DFT results

Task: estimate the DFT-HSE06 result for UCdBa2O6 [Fm-3m].
Answer: calculated least direct gap 3.66 eV, calculated band gap with spin-orbit coupling 3.32 eV and calculated least direct gap with spin-orbit coupling 3.33 eV

Task: estimate the DFT-HSE06 result for GaRbO2 [I-42d].
Answer: calculated least direct gap 4.88 eV and calculated band gap with spin-orbit coupling 4.84 eV